Calculations on tetragonal Y2FeZnC (P4/mmm, No. 123) (uniaxial strain ε = +2.4% along [110]) with vdW-DF3-opt1 yield a DOS within ~0.2 eV of E_F of 0.425 states/eV per atom, a total energy per atom referenced to zero strain of 3.118 meV atom⁻¹ and a uniaxial tensile stress (negative in compression) of 2.588 GPa.

With DFT-PBEsol, we obtain for monoclinic PtCoSi2 (P2_1, No. 4) a DOS within ~0.2 eV of E_F of 0.405 states/eV per atom.

With DFT-PBEsol, we obtain for hexagonal Ti4C2SbTe (P-6m2, No. 187) (in the unit cell of Hf4C2SbTe) (remark: doubtful: the average over energy may be far from the value at the Fermi level itself, and can even change the other way) a DOS within ~0.2 eV of E_F of 0.599 states/eV per atom.

With LAK, we obtain for orthorhombic TiAg (Pmma, No. 51) (-2.4% equibiaxial strain in (010)) a DOS within ~0.2 eV of E_F of 0.719 states/eV per atom, a mean magnitude of the group velocity on the Fermi surface of 3.939 10⁵ m/s, a near-E_F spin polarization of -7.81 % and a max. atomic spin moment m_s of 0.983 Bohr magnetons.

Calculations on orthorhombic RbIn2 (Imma, No. 74) with DFT-HSE06 yield a DOS within ~0.2 eV of E_F of 0.595 states/eV per atom, a G_VRH of 9.81 GPa, a Hill Young's modulus E_H of 25.38 GPa, a Poisson's ratio (Hill) of 0.293, a longitudinal wave velocity of the polycrystalline aggregate of 2.575 km/s and a transverse wave speed c_T in a polycrystalline solid of 1.392 km/s.

Calculations on AgCuZnGeTe4 (I-4) (+0.75% biaxial strain in the (001) plane) with DFT (LDA) yield a DOS within ~0.2 eV of E_F of 0.124 states/eV per atom.

Calculations on cubic RhZnCu4 (F-43m, No. 216) with vdW-DF-cx yield a DOS within ~0.2 eV of E_F of 0.443 states/eV per atom.

Calculations on trigonal Ca2YS3 (P-3m1, No. 164) (uniaxial strain ε = -3% along [0001]) with DFT-HSE06 yield a DOS within ~0.2 eV of E_F of 0.210 states/eV per atom, a total energy per atom referenced to zero strain of 6.197 meV atom⁻¹ and a uniaxial tensile stress (negative in compression) of -2.952 GPa.

With DFT (LDA), we obtain for orthorhombic Ge2Sn4SiC (Amm2, No. 38) (+1.6% uniaxial deformation along [100], cell otherwise fixed) a DOS within ~0.2 eV of E_F of 0.164 states/eV per atom, a total energy per atom referenced to zero strain of 2.148 meV atom⁻¹ and a uniaxial tensile stress (negative in compression) of 1.779 GPa.

With DFT-r2SCAN, we obtain for orthorhombic TiRu2RhAl2 (Cmmm, No. 65) (+2.4% uniaxial deformation along [010], cell otherwise fixed) a DOS within ~0.2 eV of E_F of 0.357 states/eV per atom, a total energy per atom referenced to zero strain of 8.932 meV atom⁻¹ and a uniaxial tensile stress (negative in compression) of 8.502 GPa.

Calculations on orthorhombic CoNi3Cu2Sn2 (Fmmm, No. 69) (at a pressure of 3 GPa) with AM05 yield a DOS within ~0.2 eV of E_F of 0.441 states/eV per atom.

Calculations on trigonal ZrNbMo4 (P-3m1, No. 164) with DFT-PBEsol yield a DOS within ~0.2 eV of E_F of 0.647 states/eV per atom, a G_VRH of 75.96 GPa, a Hill Young's modulus E_H of 204.4 GPa, a C11 of 324.3 GPa, a C12 of 160.9 GPa and a C13 of 188.6 GPa.

Calculations on hexagonal Zr3Ti3Ge2P (P-62m, No. 189) with vdW-DF3-opt2 yield a DOS within ~0.2 eV of E_F of 0.366 states/eV per atom.

Calculations on cubic Pd2NiSn (Fm-3m, No. 225) (in the unit cell of Pd2AgSn) with DFT-PBEsol yield a DOS within ~0.2 eV of E_F of 0.668 states/eV per atom, a mean magnitude of the group velocity on the Fermi surface of 5.285 10⁵ m/s and a max. atomic spin moment m_s of 0.000 Bohr magnetons.

Calculations on triclinic LaPdO4 (P-1, No. 2) with DFT-r2SCAN (remark: doubtful: the cells may be in different spin or electronic states, so their differences needn't come from the stated change) yield a DOS within ~0.2 eV of E_F of 0.622 states/eV per atom.

Calculations on MgTiCuZn (F-43m) (at 10 GPa) with DFT-PBEsol yield a DOS within ~0.2 eV of E_F of 0.495 states/eV per atom and a mean magnitude of the group velocity on the Fermi surface of 4.340 10⁵ m/s.